Computed values

With r2SCAN+SOC, we obtain for p-type carriers in monoclinic CaLa₂PdO₆ (P2₁/c, no. 14) a thermopower at 600 K for a doping level of 1e+18 cm⁻³ of 794 μV/K, a thermopower at 600 K for a doping level of 1e+19 cm⁻³ of 595 μV/K, a thermopower at 600 K for a doping level of 1e+20 cm⁻³ of 397 μV/K and a thermopower at 600 K for a doping level of 1e+21 cm⁻³ of 200 μV/K.
With hybrid DFT (HSE06), we obtain for electron carriers in tetragonal HoIrSi₃ (I4mm, no. 107) a thermopower at 600 K for a doping level of 1e+18 cm⁻³ of 3 μV/K, a thermopower at 600 K for a doping level of 1e+19 cm⁻³ of 3 μV/K, a thermopower at 600 K for a doping level of 1e+20 cm⁻³ of 3 μV/K and a thermopower at 600 K for a doping level of 1e+21 cm⁻³ of 3 μV/K.